Q: What does r²SCAN+rVV10 on r²SCAN geometries give for cleavage through a sheet of Al on Ru sites in the (0001) plane of Ru (P63/mmc) (3.95 Al per nm² or 1 per 4 primitive cells of the plane, neutral cell, cut between atomic planes 2.13 Å apart) (remark: not checked against measurements)?
A: The change in rigid work of separation per Al atom relative to the pure crystal is -1.03 eV, the ideal cleavage strength (rigid separation, estimated at the opening where the r2SCAN stress peaks) is 38.3 GPa and the estimated change in peak cohesive stress (σ_max − σ_max,pure)/σ_max,pure at the r2SCAN peak-traction opening is -8.7 %.